Ruddlesden-Popper Ba5Ti4O13, stress-free; PBEsol (remark: not checked against measurements); energy of formation from 4 perovskite BaTiO₃ plus 1 rock-salt BaO: -396.6 meV per formula unit